First-principles data

gaseous In(MeCp)Me, name: methyl(methylcyclopentadienyl)indium
functional: PBE0-D3(BJ)//ωB97X-D3(BJ)
remark: not checked against measurements
vertical ionization energy: 6.44 eV
adiabatic ionization energy: 5.73 eV
vertical electron affinity: 0.90 eV
adiabatic electron affinity (the anion is rearranged): 1.67 eV
anion vertical detachment energy (the anion is rearranged): 2.28 eV

4H-carborundum, Cd substituting for Si, Si(h) site, total magnetization 1 μ_B (q = -1) and 0 μ_B (q = -2)
functional: r2SCAN
remark: such values missed their lab check
emission width at 0 K (electron capture at charge -1): 0.36 eV
emission width at 0 K (hole capture at charge -2): 0.29 eV

Al in Fm-3m, Hf on Al's site at the top of the slip by 1/6[11-2] on (111)
functional: RPBE on r2SCAN geometries
remark: not checked against measurements
segregation energy (on the site nearest the fault plane, negative if bound): -0.111 eV

two-atom system of uncharged In and Os in free space, state: lowest found, energy reference: free atoms
functional: scalar-relativistic LDA
remark: not checked against measurements
interaction energy (0.4 Å apart): 8190.0 eV
interaction energy (0.45 Å apart): 5666.3 eV
interaction energy (0.5 Å apart): 4042.4 eV
interaction energy (0.6 Å apart): 2207.7 eV
interaction energy (0.7 Å apart): 1262.2 eV
interaction energy (0.8 Å apart): 738.0 eV

gas-phase dissociative ionization e⁻ + AlMe2(iBu) → AlMe(iBu)⁺ + CH3 + 2 e⁻
functional: ωB97M-V//ωB97X-D3(BJ)
remark: not checked against measurements
thermochemical threshold energy at 0 K: 9.26 eV

vitreous InGaZnO<sub>4</sub>, reaction Zn-O + H2O → Zn-OH + H-O of one molecule with one Zn-O bond, at one 2.06 Å bond picked as typical, with the attacked Zn bonded to 5 O, and the leaving O to 1 Ga, 1 Zn and 2 In at angles of 95°, 104° and 125° to the bond
functional: rev-vdW-DF2 on r2SCAN+rVV10 geometries
remark: the same calculation in r2SCAN+rVV10 missed its lab check on reaction energies; a learned potential made the glass; other bonds change too; the search is unsure in glasses with a metal; the molecule falls apart with no barrier; includes a lasting rearrangement of the glass
reaction energy (from the free gas and the empty glass, negative if favourable): 1.12 eV

aqueous-phase Si–O bond cleavage by H2O, aided by H<sub>3</sub>PO<sub>4</sub>, in the SiO_xN_y model cluster Si(NHSiH<sub>3</sub>)(OSiH<sub>3</sub>)(OH)-OSiH<sub>3</sub>, 3 additional explicit water molecules, 1 M etchant, associative mechanism
functional: PBE0-D3(BJ)/SMD//B3LYP-D4
remark: this method missed its lab check; the change with temperature is unreliable
log10 of the Eyring rate per bond in s⁻¹ (80 °C, 1 mol/L of etchant): -0.8
log10 of the Eyring rate per bond in s⁻¹ (160 °C, 1 mol/L of etchant): -0.3

the reaction CH3C(CH2)N* + O* → CH3C(CH)N* + OH* on Mo(111)
functional: rev-vdW-DF2
remark: this method missed its lab check
activation barrier from the separately adsorbed reactants: 0.87 eV